DFT results

non-crystalline In–Ga–Zn oxide with [In]:[Ga]:[Zn] = 2:1:3, In atom (bonded to 6 O; 3.82 Å from the defect) at an O vacancy holding two H (charge +2; as one H on metal and a hydroxyl; the missing O was bonded to 1 In and 2 Zn; nearest metals Zn at 1.9 Å, In at 2.2 Å, Zn at 2.4 Å, In at 3.1 Å and Zn at 3.6 Å)
functional: DFT (r2SCAN)
remark: not checked against measurements; a learned potential made the glass; without the cell's charged background, about 0.2 eV higher per unit of positive charge; with the core hole its sign may differ
initial-state In 1s core-level binding energy shift relative to the In average in the defect-free film: 0.07 eV
initial-state In 1s core-level binding energy shift relative to the same atom in the defect-free structure: 0.07 eV

non-crystalline In–Ga–Zn oxide with [In]:[Ga]:[Zn] = 1:1:2, Zn atom (bonded to 4 O; 3.22 Å from the defect) at interstitial H (charge +1; as a hydroxyl; nearest metals Ga at 2.4 Å, Zn at 2.5 Å, Zn at 2.6 Å, Zn at 2.8 Å and Ga at 2.9 Å)
functional: HSE06 on r2SCAN geometries
remark: such values missed their lab check; a learned potential made the glass; the sign means little, as η is near 1
C_Q(⁶⁷Zn): -15.9 MHz